Simulation summary

crystal	space group	case	method	remark	result
lanthanum yttrium chromium nitride LaYCrN₄	P2₁/m, #11	-	PBEsol	without LO-TO splitting	highest zone-center phonon frequency 891 cm⁻¹
SnGeSi₂O₈	Pm, #6	-	MACE-MPA-0 (machine-learned potential)	-	volume 10 Å³ per atom
Sc₅Co₂Ag intermetallic	Fmmm, #69	neutral vacancy on the silver sublattice, 32-atom cell, chemical potentials of the pure elements	r²SCAN	-	formation energy 1.3 eV
Rb2LiAlF6	P-3m1	Si substituting for Al, 1 in 6	r²SCAN	-	lattice constant a 5.962 Å; lattice constant c 4.957 Å; mean distance from the doped site to its 6 nearest neighbours 1.708 Å; change in volume per atom 4.658 %
Ag₂HgSnS₃Te	Cm, #8	-	r²SCAN	-	volume 27 Å³ per atom
WCo₃ intermetallic	Pmmn, #59	(100)-oriented surface, slab thickness = 8.1 Å	r²SCAN	-	net magnetic moment 0.6 μB per atom
Hf₂MnRh intermetallic	Fm3̄m, #225	(110)-oriented surface, slab thickness = 4.5 Å	PBEsol	-	net magnetic moment 0.4 μB per atom
(001)-oriented Y₂OS₂ surface	P2₁/c, #14	slab thickness = 10.1 Å	HSE06	-	calculated band gap 3.6 eV
strontium manganese nitride Sr₃MnN₃	Cmcm, #63	cadmium substituting for manganese, substituted fraction x = 1/4	r²SCAN	-	lattice constant a 9.023 Å; lattice constant b 10.79 Å; lattice constant c 5.342 Å; mean distance from the doped site to its 3 nearest neighbours 2.231 Å; change in volume per atom 3.765 %
lead tin selenide Pb₃SnSe₄	I4/mmm, #139	-	r²SCAN	-	formation energy -0.6 eV per atom
In₈Te₂Se₃S₃	Pm, #6	gallium substituting for indium (site 3 of 8), substituted fraction x = 1/16	DSH	-	calculated widest gap near the Fermi level 1.619 eV; calculated gap between filled and empty levels 1.619 eV
barium silver telluride BaAg₂Te₂	Pnma, #62	(010)-oriented surface, slab thickness = 9.2 Å	HSE06	-	electron affinity 2.8 eV
La₂Ir₄AlSn₃ intermetallic	P4̄m2, #115	germanium substituting for aluminum, substituted fraction x = 1/4	r²SCAN	-	lattice constant a 4.419 Å; lattice constant c 10.87 Å; mean distance from the doped site to its 4 nearest neighbours 2.574 Å; change in volume per atom 0.001 %
Au3O2	R-3m	-	HSE06	-	density of states within about 0.4 eV of the Fermi level 0.315 states/eV per atom
Hf₃S₃Se₂Te	R3, #146	isolated sheet, 1L	LDA	doubtful	electron affinity 5.2 eV
cesium silver bromide Cs₅AgBr₄	I4/mmm, #139	-	PET-OMat-S (machine-learned potential)	-	shear modulus (Hill average) 4.39 GPa; Young's modulus (Hill average) 11.29 GPa; elastic constant C11 14.56 GPa; elastic constant C12 8.84 GPa; elastic constant C13 2.93 GPa; elastic constant C33 20.25 GPa
KSO4	P-1	-	GW (G₀W₀@r²SCAN)	-	calculated widest gap near the Fermi level 8.404 eV; calculated gap between filled and empty levels 8.404 eV
nickel sulfide Ni₄S	P4̄2₁c, #114	-	PBEsol+DMFT	-	calculated band gap 0.0 eV
Fe₂Co intermetallic	I4/mmm, #139	-	PBEsol	-	net magnetic moment 2.3 μB per atom
Ca2ScCu9	C2/m	(100) surface, 8.2 Å film	MACE-MPA-0 (machine-learned potential)	-	surface energy 0.9 J/m²
SrCu3Si2	P63/mmc	-	HSE06	-	calculated band gap 0.0 eV
Ba₂Ag intermetallic	-	film with its surfaces parallel to the (100) planes, ~12 Å thick, outermost Ag replaced by Zn	AM05	-	density of states within about 0.2 eV of the Fermi level 1.016 states/eV per atom
ZrNiAl intermetallic	P6̄2m, #189	(101̄0)-oriented surface, slab thickness = 5.9 Å	r²SCAN	-	mean distance to the nearest neighbour 2.521 Å; distance between the film's outermost nuclei 4.535 Å; shortest distance between two atoms 2.404 Å
Ti3GeO8	P-4m2	neutral O interstitial, 48-atom cell, from the pure elements	MACE-MPA-0 (machine-learned potential)	-	formation energy 1.4 eV